formula & symmetry & functional & remark & highest zone-center phonon frequency [cm-1] \\
\hline
orthorhombic Sr$_{2}$Zn$_{3}$ & Cmce & DFT (PBEsol) & without LO-TO splitting & 168 \\
MgBeSn2As4 & I-4 & MACE-MPA-0 (machine-learned potential) & without LO-TO splitting & 480 \\